zinc sulfide ZnS₃ [P-4m2, tetragonal]
functional: DFT (PBEsol)
volume: 17 Å³ per atom

gallium nitride GaN, (0001) biaxial strain, ε = -2%
functional: GW (G0W0@PBEsol)
computed smallest direct gap: 3.267 eV
experiment: unstrained GaN (P63mc): band gap = 3.39 eV (bulk)

indium gallium aluminum nitride In₂GaAlN₄ [P3m1, trigonal]
functional: SevenNet-l3i5 (machine-learned potential)
elastic constant C44: 57.04 GPa

yttrium scandium gallium nitride Y₆ScGaN₈ [C2/m, monoclinic], -0.5% uniaxial deformation along [001]
functional: PET-OMat-S+D3(BJ) (machine-learned potential)
volume: 13 Å³ per atom

CdAs2 [I4122], +1% biaxial strain in the (001) plane
functional: PBEsol+D3(BJ)
volume: 24 Å³ per atom

CoNiGeSi [Pm, monoclinic], +2% uniaxial deformation along [001]
functional: DFT (PBE)
density of states within about 0.2 eV of the Fermi level: 0.366 states/eV per atom
energy relative to the unstrained cell: 2.510 meV/atom
uniaxial stress, positive in tension: 3.002 GPa

ordered Nb₀.₅Ta₀.₅O₂ [I-4m2, tetragonal]
functional: DFT (PBE)
volume: 12 Å³ per atom

scandium gallium nitride Sc₅Ga₂N₇ [C2/m, monoclinic]
functional: SevenNet-l3i5 (machine-learned potential)
volume: 11 Å³ per atom

Pd-Ni compound PdNi₃ [Fm-3m, cubic], at 12 gigapascals
functional: DFT (PBEsol)
density of states within about 0.2 eV of the Fermi level: 1.564 states/eV per atom
mean Fermi velocity: 2.518 10⁵ m/s
spin polarisation near the Fermi level: -42.36 %
largest spin moment on one atom: 0.556 μB

Si, freestanding sheet
functional: DFT (PBE)
mean in-plane Young's modulus of the sheet: 70.05 N/m

In6WO12 [R-3], -1% uniaxial strain along [11-20]
functional: CHGNet 0.3.0 (machine-learned potential)
energy relative to the unstrained cell: 0.313 meV/atom
uniaxial stress, positive in tension: -0.848 GPa

hafnium nitride HfN [Fm-3m, cubic], constrained to the TiN lattice
functional: DFT (PBEsol)
density of states within about 0.2 eV of the Fermi level: 0.239 states/eV per atom
mean Fermi velocity: 13.09 10⁵ m/s
shear modulus (Hill average): 275.0 GPa
Young's modulus (Hill average): 723.4 GPa
elastic constant C11: 1504 GPa
elastic constant C12: 227.1 GPa
experiment: unstrained HfN (rock salt, Fm-3m): shear modulus = 174 GPa, Young's modulus = 411 GPa

strontium manganese oxide Sr₂MnO₄ [I4/mmm, tetragonal]
functional: DFT (PBEsol)
largest spin moment on one atom: 2.592 μB
experiment: ordered moment = 2.42 μB (K2NiF4 type, for Mn, along c, neutron diffraction)

Sc-Ti-Co compound ScTiCo₄ [F-43m, cubic]
functional: WC
computed band gap: 0.0 eV

Ta2NbN3 [Pmm2], +2% uniaxial strain along [010]
functional: DFT (PBEsol)
volume: 11 Å³ per atom

WVS2Te2 [P-6m2]
functional: rev-vdW-DF2
density: 7.292 g/cm³
mean distance to the nearest neighbour: 2.559 Å
lattice constant a: 3.300 Å
lattice constant c: 13.38 Å
mean distance from the V site to its 6 nearest neighbours: 2.671 Å